{"formula": "SrLa7GaAl7O24", "sg": "R3", "case": "neutral O vacancy, O-rich", "xc": "DFT (r2SCAN)", "defect formation energy [eV]": 0.33}
{"formula": "trigonal Sm3IrIn5", "sg": "P321", "xc": "DFT (r2SCAN)", "ΔH_f [eV/atom]": -0.64}
{"formula": "monoclinic ScInAl2O6", "sg": "P2_1/m", "xc": "hybrid DFT (HSE06)", "calculated band gap [eV]": 5.01}
{"formula": "monoclinic Zn12As7Te2", "sg": "C2/m", "xc": "DFT (r2SCAN)", "total magnetic moment per atom [μB per atom]": 0.00}
{"formula": "monoclinic BaSb2As", "sg": "C2", "xc": "r2SCAN+rVV10", "calculated band gap [eV]": 0.00}
{"formula": "tetragonal Rb2MgSiTe2Se2", "sg": "P-42_1m", "xc": "r2SCAN+rVV10", "G [GPa]": 12, "elastic modulus [GPa]": 31}
{"formula": "tetragonal Ga8Al7BiAs16", "sg": "I-42m", "xc": "hybrid DFT (HSE06)", "cell volume per atom [Å³/atom]": 23.7}
{"formula": "hexagonal ThTc3B2", "sg": "P6/mmm", "xc": "DFT (r2SCAN)", "ΔH_f [eV/atom]": -0.31}
{"formula": "tetragonal LiBaSr2CuSc2O5Te2", "sg": "I-4m2", "xc": "DFT (r2SCAN)", "total magnetic moment per atom [μB per atom]": 0.00}
{"formula": "rhombohedral K2Sr2Mg5Ti2Sb6TeO30", "sg": "R3", "xc": "r2SCAN+rVV10", "crystallographic density D_x [g cm⁻³]": 4.90, "cohesive energy per atom [eV/atom]": 5.00}
{"formula": "cubic Li3Sn", "sg": "Fm-3m", "case": "(111) surface plane", "xc": "DFT (r2SCAN)", "work function [eV]": 3.09}
{"formula": "tetragonal Hf2ReRh", "sg": "P4/mmm", "xc": "DFT (r2SCAN)", "cell volume per atom [Å³/atom]": 17.3}
{"formula": "MgP2O6", "sg": "C2/c", "xc": "hybrid DFT (HSE06)", "calculated smallest direct gap [eV]": 7.88}
{"formula": "rhombohedral Sc19Ti13N32", "sg": "R32", "xc": "DFT (r2SCAN)", "ΔH_f [eV/atom]": -2.09}
{"formula": "tetragonal Zn8Be8Ge15RuN32", "sg": "P-4", "case": "(101) surface plane", "xc": "DFT (r2SCAN)", "surface energy [J m-2]": 2.00}
{"formula": "BeNiAl4O8", "sg": "P63mc", "xc": "r2SCAN+U", "ΔH_f [eV/atom]": -3.05}